First-principles data

At the HSE level, Si on La's site next to a vacancy of La in hexagonal La2O3 (space group P-3m1) (charge -1, spin 1/2, about C1 symmetry) (remark: this charge is never the stable one) shows an integrated spin density summed over all La sites of -0.02 electrons, an integrated spin density summed over all O sites of 1.02 electrons and an integrated spin density summed over all Si sites of 0.00 electrons.